Simulation summary

Cs2GeOSeS (C2/m) was studied in r²SCAN+rVV10, where its energy above the hull (EAH) equals 17 meV atom⁻¹, its cohesive energy of the solid equals 3.78 eV/atom and its mass density equals 4.08 g/cm^3.